* B1 hafnium carbide, at 4 GPa: DFT-PBE density of states within about 0.2 eV of the Fermi energy 0.142 states/eV per atom
* RuIr in P$\bar{6}$m2, No. 187: DFT (LDA) density of states within about 0.2 eV of the Fermi energy 0.849 states/eV per atom
* hcp yttrium in P6$_{3}$/mmc, No. 194, +1.5% biaxial strain in the (11-20) plane, other dimensions held: PBEsol+SOC density of states within about 0.2 eV of the Fermi energy 2.002 states/eV per atom, ⟨v$_{F}$⟩ 2.522 10⁵ m/s
* Cu$_{2}$MoRu in P4/mmm, No. 123, on the lattice of Ti2MoRu: DFT-PBE density of states within about 0.2 eV of the Fermi energy 1.083 states/eV per atom, ⟨v$_{F}$⟩ 3.283 10⁵ m/s
* NiSe in P63/mmc, on the lattice of NiS: PW91 density of states within about 0.2 eV of the Fermi energy 0.503 states/eV per atom, largest single-site spin moment (m$_{max}$) 0.000 Bohr magnetons
* Pt$_{2}$Al$_{3}$ in P$\bar{3}$m1, No. 164, +1.5% biaxial strain in the (0001) plane: DFT-PBE density of states within about 0.2 eV of the Fermi energy 0.180 states/eV per atom
* Cr3Si-type Nb$_{3}$Sb, at 3 GPa: WC (remark: doubtful) density of states within about 0.2 eV of the Fermi energy 0.465 states/eV per atom
* hexagonal rhenium diboride, -1% uniaxial strain along [0001]: DFT (r2SCAN) density of states within about 0.2 eV of the Fermi energy 0.191 states/eV per atom, ΔE vs. the undeformed cell 3.113 meV per atom, uniaxial stress (+ tensile, − compressive) -10.92 GPa